{"formula": "TaH3Br2···AlH2Br product complex formed by gas-phase ligand exchange between TaH2Br3 and AlH3", "case": "singlet", "xc": "ωB97X-D3(BJ)", "Ta–Br distance (bond broken in the reaction) [Å]": 4.38, "Ta-Br MBO (bond broken on reaction)": 0.02, "Al–H distance (bond broken in the reaction) [Å]": 1.70, "Al-H MBO (bond broken on reaction)": 0.43, "d(Ta–H) for the bond formed by the reaction [Å]": 1.88, "Ta-H MBO (bond formed on reaction)": 0.50}
{"formula": "protonolysis intermediate (Ta(NH2)Br4 + NH3 → Ta(NH2)2Br3 + HBr, gas phase)", "case": "singlet, whose only reacting bonds are the old H-N and the new Ta-N", "xc": "ωB97X-D3(BJ)", "Ta–Br distance (bond broken in the reaction) [Å]": 4.14, "Ta-Br MBO (bond broken on reaction)": 0.08, "H–N distance (bond broken in the reaction) [Å]": 1.06, "H-N MBO (bond broken on reaction)": 0.84, "d(Ta–N) for the bond formed by the reaction [Å]": 2.24, "Ta-N MBO (bond formed on reaction)": 0.57}
{"formula": "vapor-phase conversion of TaBr5 and BCl3 into TaBr4Cl and BBrCl2 by exchange of ligands", "xc": "ωB97X-D3(BJ)", "d(Ta-Br) for the reacting bond of reactant 1 [Å]": 2.46, "Mayer bond order (MBO) of the reactive Ta–Br bond in the first reactant": 1.15, "Hirshfeld stockholder charge of the first reactant's tantalum atom [e]": 0.48, "length of the reacting B–Cl bond in the second reactant [Å]": 1.74, "Mayer bond order of the reacting B-Cl bond in the second reactant": 1.33, "boron partial charge in reactant 2 (Hirshfeld scheme) [e]": 0.16}
{"formula": "pre-reaction complex of the gas-phase protolysis Ta(CH3O)Br4 + CH3OH → Ta(CH3O)2Br3 + HBr", "case": "singlet", "xc": "ωB97X-D3(BJ)", "Ta–Br distance (bond broken in the reaction) [Å]": 2.53, "Ta-Br MBO (bond broken on reaction)": 0.96, "H–O distance (bond broken in the reaction) [Å]": 0.97, "H-O MBO (bond broken on reaction)": 0.91, "d(Ta–O) for the bond formed by the reaction [Å]": 2.25, "Ta-O MBO (bond formed on reaction)": 0.41}